Calculated properties

Within PBEsol + transition-state theory with r²SCAN vibrations, ZrSi (space group Cmcm) (stoichiometric crystal) (remark: the same calculation in r2SCAN missed its lab check on diffusion in compounds; a lower path may exist) is found to have a local Arrhenius slope −k$_{B}$ ∂ln D/∂(1/T) at 300 °C for net-transport, non-tracer D of Zr along c of 5.81 eV, a log10 D_Zr (cm²/s) at 100 °C, ∥ c, net transport, not tracer of -78.7, a log10 D_Zr (cm²/s) at 300 °C, ∥ c, net transport, not tracer of -51.3 and a log10 D_Zr (cm²/s) at 400 °C, ∥ c, net transport, not tracer of -43.7.

Al$_{3}$Zr (zirconium trialuminide) (space group #139) (stoichiometric, D0_23 structure) was studied in r²SCAN + transition-state theory with r²SCAN vibrations (remark: this method missed its lab check on diffusion in compounds; may not be converged with the cell's size; a lower path may exist), where its local Arrhenius slope −k$_{B}$ ∂ln D/∂(1/T) at 300 °C for net-transport, non-tracer D of Zr along c equals 5.51 eV, its log10 D_Zr (cm²/s) at 100 °C, ∥ c, net transport, not tracer equals -73.9, its log10 D_Zr (cm²/s) at 300 °C, ∥ c, net transport, not tracer equals -47.9, its log10 D_Zr (cm²/s) at 400 °C, ∥ c, net transport, not tracer equals -40.7, its pre-exponential factor of the net-transport (non-tracer) diffusion coefficient of Zr along the c axis equals 3 cm²/s and its V$_{a}$ of D_Zr parallel to the c-axis (net-transport diffusivity, not tracer) equals 1.75 atomic volumes.

Within PBEsol + transition-state theory with r²SCAN vibrations, ZrAl (space group Cmcm) (0.2 at.% excess Zr) (remark: the same calculation in r2SCAN missed its lab check on diffusion in compounds; a lower path may exist) is found to have an activation energy for net-transport (not tracer) diffusion of Zr along the b axis at 300 °C of 3.27 eV, a log₁₀ of the b-axis Zr diffusivity for net mass transport (not the tracer diffusivity) in cm²/s at 100 °C of -48.3, a log₁₀ of the b-axis Zr diffusivity for net mass transport (not the tracer diffusivity) in cm²/s at 300 °C of -32.9 and a log₁₀ of the b-axis Zr diffusivity for net mass transport (not the tracer diffusivity) in cm²/s at 400 °C of -28.6.